Simulation summary

Within rev-vdW-DF2//r²SCAN+rVV10, the etch step NF3(g) → F (on 1 Ga) + NF2 (on 1 As) (NF3 breaking its N-F bond) on pristine GaAs(110) (1.35 nm² cell) (remark: not checked against measurements) is found to have an activation barrier relative to the adsorbed reactants of 0.09 eV, a relative TS energy (separated reactants = 0) of -0.07 eV, an E<sub>a</sub>,rev of 1.95 eV and an overall reaction barrier, taken as the greatest climb from any state to one after it of 0.09 eV. C<sub>i</sub> in monoclinic ZrO<sub>2</sub> in P2<sub>1</sub>/c (net spin 1 μB at charge +3 and 0 μB at charge +2, in a metastable form at charge +3) was studied in HISS (remark: one charge is never the lowest (negative U); such values missed their lab check), where its luminescence band width at 0 K for capture of an electron by the defect with charge +3 equals 0.72 eV.